First-principles data

Crystal & Symmetry & Method & Isotropic aggregate V$_{P}$ [km/s] & Speed of sound (shear waves, polycrystal) [km/s] & Θ$_{D}$ (elastic) [K] \\
\hline
Ta3Nb2Fe & Cmmm & DFT (PBEsol) & 4.609 & 2.065 & 273.5 \\